Within DFT-HSE06, K2Cu2Cl5 (Ima2) is found to have a computed E_gap of 0.00 eV. Within DFT-HSE06, AgCuGe₂Te₄ (#42) is found to have a computed E_gap of 0.00 eV.